We ran r²SCAN+SOC on ZrCuSiAs-type LaZnAsO (remark: The undoped crystal's own electrons and holes change the coefficient by 10 μV/K or more up to 10¹⁸ per cm³ at 900 K, and the second set's often at heavier doping and lower temperature too. Those values hang on the gap, and on giving electrons and holes the same relaxation time. r2SCAN usually makes a gap too narrow. HSE06 gives these bands a gap of 1.21 eV) and found that its ni at 600 K is 1.5e+16 cm⁻³ and its ni at 900 K is 4e+17 cm⁻³.
We ran HSE06+SOC on Ba5Bi2OSe (P4/mmm) and found that its ni at 300 K is 6.6e+14 cm⁻³, its ni at 600 K is 1.6e+17 cm⁻³ and its ni at 900 K is 1.4e+18 cm⁻³.
When LaBiS3 (P21/m, #11) is calculated with HSE06+SOC, the ni at 900 K is 3.3e+16 cm⁻³.
We ran r²SCAN+SOC on In2Te2Se (I41md, #109) and found that its ni at 900 K is 1.6e+16 cm⁻³.
When TaON (I41md) is calculated with r²SCAN+SOC, the ni at 900 K is 3.7e+14 cm⁻³.
We ran r²SCAN+SOC on In2AlSb3 (I-4m2, #119) (remark: The undoped crystal's own electrons and holes change the coefficient by 10 μV/K or more up to 10¹⁹ per cm³ at 900 K, and the second set's often at heavier doping and lower temperature too. Those values hang on the gap, and on giving electrons and holes the same relaxation time. r2SCAN usually makes a gap too narrow. HSE06 gives these bands a gap of 0.70 eV) and found that its ni at 300 K is 6.6e+13 cm⁻³, its ni at 600 K is 3.3e+16 cm⁻³ and its ni at 900 K is 4.8e+17 cm⁻³.
When W2NiB2 (Immm, #71) is calculated with r²SCAN+SOC (remark: The undoped crystal's own electrons and holes change the coefficient by 10 μV/K or more up to 10²¹ per cm³ at 300 K, up to 10²¹ at 600 K and up to 10²¹ at 900 K, and the second set's often at heavier doping and lower temperature too. Those values hang on the overlap, and on giving electrons and holes the same relaxation time. r2SCAN can close a real gap. HSE06 gives these bands no gap), the ni at 300 K is 8.1e+20 cm⁻³, the ni at 600 K is 1e+21 cm⁻³ and the ni at 900 K is 1.4e+21 cm⁻³.
When AuIn5S8 (F-43m, #216) is calculated with r²SCAN+SOC (remark: The undoped crystal's own electrons and holes change the coefficient by 10 μV/K or more up to 10²⁰ per cm³ at 300 K, up to 10²⁰ at 600 K and up to 10²¹ at 900 K, and the second set's often at heavier doping and lower temperature too. Those values, of which some even have their sign reversed, hang on the gap, and on giving electrons and holes the same relaxation time. r2SCAN usually makes a gap too narrow. HSE06 gives these bands a gap of 0.56 eV), the ni at 300 K is 2.5e+18 cm⁻³, the ni at 600 K is 1.4e+19 cm⁻³ and the ni at 900 K is 3.2e+19 cm⁻³.